Simulation summary

| formula | functional | valence offset (film less substrate) [eV] | conduction offset (film less substrate) [eV] |
|---|---|---|---|
| tetragonal SnO2(100)/orthorhombic Sr2Ta2O7(010) | r²SCAN+rVV10 with HSE06 band edges | -1.44 | -2.94 |
| trigonal MgBr2(0001)/rhombohedral Tl2O(0001) | r²SCAN+rVV10 with HSE06 band edges | -2.95 | 1.54 |
| cubic SrTiO3(100)/tetragonal BiOI(001) | r²SCAN+rVV10 with HSE06 band edges | 0.569 | 1.89 |
| tetragonal ZnF2(110)/monoclinic Lu2SiO5(10-1) | r²SCAN+rVV10 with HSE06 band edges | -1.29 | -1.65 |
| β-PbF2(110)/cubic Rb2Se(110), coincidence cell 2 | r²SCAN+rVV10 with HSE06 band edges | -2.12 | 0.675 |
| tetragonal AlGaAs2(100) [zincblende (110)]/cubic Mg2Sn(110) | r²SCAN+rVV10 with HSE06 band edges | -0.759 | 0.950 |
| cubic RbF(100)/monoclinic Ba2Bi2O5(100) | r²SCAN+rVV10 with HSE06 band edges | -3.04 | 1.97 |
| F-43m AgI(110) on Fm-3m Na2Se(110) | r²SCAN+rVV10 with HSE06 band edges | 0.387 | -0.285 |
| Fm-3m CsF(100) on Fm-3m GeTe(100) | r²SCAN+rVV10 with HSE06 band edges | -2.81 | 4.26 |
| cubic BeS(110)/cubic ZnGa2O4(110) | r²SCAN+rVV10 with HSE06 band edges | 1.74 | 1.40 |
| orthorhombic Zn2SnO4(100) [spinel (110)]/SiC(110) (F-43m) | r²SCAN+rVV10 with HSE06 band edges | -0.266 | 0.326 |
| cubic BeS(110)/rhombohedral InGaZnO4(11-20) | r²SCAN+rVV10 with HSE06 band edges | 1.41 | 2.50 |
| cubic SrTiO3(100)/SiC(100) (F-43m), coincidence cell 2 | r²SCAN+rVV10 with HSE06 band edges | -1.96 | -0.847 |
| Fm-3m LiF(100) on I4/mmm BaO2(001), fit 2 | r²SCAN+rVV10 with HSE06 band edges | -4.34 | 3.65 |
| cubic ZnS(110)/rhombohedral Ba3W2O9(11-23) | r²SCAN+rVV10 with HSE06 band edges | 2.19 | 0.670 |
| cubic CdS(110)/tetragonal BaSrTi2O6(100) [perovskite (110)] | r²SCAN+rVV10 with HSE06 band edges | 0.992 | -0.203 |